DFT (PBE) run on ordered AlP0.5As0.5(11-20) surface (space group R3m), slab thickness = 15.8 Å finished: ionization energy = 5.58 eV